First-principles data

formula; space group; method; result
Zr2RuPdBi2; I-42d; r2SCAN shifted to the HSE06 gap; "long-wavelength refractive index 4.27; electronic dielectric constant 18.3; n at 589 nm 5.82; Δn(λ → ∞) 0.027; optical birefringence at 589 nm 0.062; direct absorption edge (α = 1 μm⁻¹) 1.47 eV"
KNa2CrH6; P21/c; r2SCAN shifted to the HSE06 gap; "long-wavelength refractive index 1.74; electronic dielectric constant 3.04; n at 589 nm 1.79; Δn(λ → ∞) 0.002; optical birefringence at 589 nm 0.002; Abbe coefficient 21"